DFT results

[r2SCAN] tetragonal Sc₄NiCu₃ (110) in P4/mmm, tetragonal, 11.2 Å film: computed band gap = 0.00 eV
[HSE12s] tetragonal Cu₅AlP in P4/mmm, tetragonal, neutral vacancy on the aluminum sublattice, 28-atom cell: density of states within about 0.4 eV of the Fermi level = 0.236 states/eV per atom
[r2SCAN] MnFe4PdNi4 in P4mm, Co substituting for Ni (site 3 of 4), 25% Co: density of states within about 0.4 eV of the Fermi level = 0.654 states/eV per atom, spin polarisation near the Fermi level = -56.44 %, net spin moment of the cell = 19.42 μB, largest spin moment on one atom = 3.734 μB
[r2SCAN] tetragonal Ca₂Ag (100) in I4/mmm, tetragonal, 7.3 Å film: mean distance to the nearest neighbour = 3.104 Å, distance between the film's outermost nuclei = 5.570 Å, shortest distance between two atoms = 3.099 Å
[HSE06] rhombohedral Cd₃Zn₄Te₇ in R3m, rhombohedral, gallium substitutional on zinc (site 4 of 4), 25% Ga (remark: doubtful): computed widest gap near the Fermi level = 0.206 eV
[PBEsol] orthorhombic Fe₃Al₂ (100) in Fdd2, orthorhombic, 8.6 Å film: work function = 4.71 eV
[PET-OMat-S (machine-learned potential)] rhombohedral Zr₃N₂ (112̄0) in R3m, rhombohedral, 8.0 Å film: surface energy = 1.85 J/m2
[r2SCAN] pseudo-scheelite CsO₄I (001), 21.6 Å film: electron affinity = 4.25 eV
[rVV10] hexagonal WMo₃S₄Te₄ in P6̄m2, hexagonal, neutral sulfur-on-tellurium antisite defect (site 2 of 2), 48-atom cell, from the pure elements: defect formation energy = -1.47 eV
[LDA] rhombohedral zirconium disulfide in R3̄m, rhombohedral, 2D form, 3 layers: cleavage energy = 0.26 J/m2
[DD-RSH-CAM] tetragonal Cs₂VF₄ in I4/mmm, tetragonal, chlorine substitutional on fluorine (next to 1 V), 1 in 20 (remark: not the ground state): computed widest gap near the Fermi level = 6.556 eV, computed gap between filled and empty levels = 6.556 eV, net spin moment of the cell = 15 μB, largest spin moment on one atom = 2.492 μB
[rev-vdW-DF2] monoclinic Ag₂In₃ (100) in C2/m, monoclinic, 13.5 Å film (remark: doubtful: it includes the strain energy of another functional's geometry): surface energy = 0.56 J/m2
[r2SCAN+D3(BJ)-ATM] triclinic TiAlNb₂C₄ in P1̄, triclinic, neutral vacancy on the titanium sublattice, 32-atom cell, from the pure elements: defect formation energy = 7.85 eV
[r2SCAN] monoclinic K₂CdCl₄ (100) in C2/m, monoclinic, 17.2 Å film: electron affinity = 2.02 eV
[M06-SX] trigonal Y₃NiAl₃Ge₂ in P31m, trigonal, neutral vacancy on the yttrium sublattice, 27-atom cell: density of states within about 0.4 eV of the Fermi level = 0.283 states/eV per atom
[PBEsol] triclinic Na₄In₄As₃P in P1, triclinic: volume = 26.1 Å³/atom
[PBEsol] orthorhombic CaRhZn in Pnma, orthorhombic: volume = 18.6 Å³/atom
[r2SCAN] Fe₂CoPdNi₂, (100) slab, about 11 Å thick (on the ordered crystal's own axes), with Au for the outermost Ni: density of states within about 0.2 eV of the Fermi level = 0.655 states/eV per atom, spin polarisation near the Fermi level = -60.36 %, largest spin moment on one atom = 3.219 μB
[AM05] tetragonal TiRuIrSn in I4̄m2, tetragonal, bismuth substitutional on tin, 1 in 8: density of states within about 0.4 eV of the Fermi level = 0.401 states/eV per atom
[PBEsol] orthorhombic Ba₆Hf₃ZrO₁₄ in Amm2, orthorhombic: volume = 15.5 Å³/atom
[r2SCAN] tetragonal ordered ZrIn₀.₅Al₀.₅ in P4/mmm, tetragonal, neutral vacancy on the aluminum sublattice, 32-atom cell (remark: doubtful: the average over energy may be far from the value at the Fermi level itself, and can even change the other way): density of states within about 0.4 eV of the Fermi level = 0.678 states/eV per atom
[WC] YScPd2, (110) film, about 7 Å thick: density of states within about 0.2 eV of the Fermi level = 0.674 states/eV per atom
[r2SCAN] monoclinic Sr₂CoTeO₆ in P2₁/c, monoclinic, manganese substitutional on cobalt, 1 in 4: net spin moment of the cell = 14 μB, largest spin moment on one atom = 4.280 μB
[PET-OMat-S (machine-learned potential)] hexagonal WMo₂CrN₄ in P6̄m2, hexagonal: bulk modulus = 304 GPa
[PBEsol] Pt2SnBi in P-6m2, (11-20) surface, 10.6 Å film: work function = 4.49 eV
[HLE16] monoclinic ordered CdS₀.₆Te₀.₄ in Cm, monoclinic, chlorine substitutional on sulfur (site 3 of 3), 1 in 9: computed widest gap near the Fermi level = 1.465 eV, computed gap between filled and empty levels = 0.000 eV; vs experimental value: CdS0.6Te0.4 (alloy): optical gap = 1.54 eV (film, direct allowed transition, Tauc plot)
[LDA] Sc3Te4 in C2/m, (110) surface, 7.8 Å film: computed band gap = 0.00 eV
[r2SCAN+D3(BJ)-ATM] MgCdZn2O4 in Pmm2, neutral Mg vacancy, 32-atom cell: net spin moment of the cell = 2 μB, largest spin moment on one atom = 0.381 μB
[r2SCAN] Ni6SiS2 in I4mm, (100) surface, 6.9 Å film: mean distance to the nearest neighbour = 2.190 Å, distance between the film's outermost nuclei = 5.812 Å, shortest distance between two atoms = 2.091 Å
[PET-OMat-S (machine-learned potential)] trigonal MgPb₃Sn₂S₆ in P3m1, trigonal, selenium substitutional on sulfur (site 6 of 6), 1 in 18: substitution energy = 0.08 eV
[HSE06] monoclinic Ba₃Al₂Bi₄ in C2/m, monoclinic: computed band gap = 0.00 eV
[r2SCAN] tetragonal AgAl₂In₃Se₈ in P4̄, tetragonal: computed band gap = 0.90 eV